1. ScMo2Fe9 in R-3m: r2SCAN log moment slope with log volume 0.97, hydrostatic bulk modulus 166 GPa
2. Sr₂FeSbO₆ in C2/m, no. 12: r2SCAN+U calculated least direct gap 2.57 eV, calculated band gap with spin-orbit coupling 2.49 eV
3. Y2ZrCo2 in Immm: r2SCAN bulk modulus 75 GPa
4. CaCrC in P4/nmm, no. 129: r2SCAN+rVV10 net moment 0.00 μB per atom